Task: estimate the r²SCAN with the coupling to phonons result for WTa (Fd-3m).
Answer: linear specific heat coefficient at the r2SCAN level 4.79 mJ/(mol K²)